Computed values

NbW3S8 (C2/m) by rVV10 (remark: doubtful: the cell and its end members may not have kept one structure) => ΔE_mix vs. P-3m1 NbS2 and P-3m1 WS2 -3.571 meV/atom